First-principles data

Task: estimate the LDA result for tetragonal ordered Na₂Se₀.₅S₀.₅ [#123].
Answer: E_mix (ref. Na₂S and Na₂Se, both Fm3̄m) 4.028 meV atom⁻¹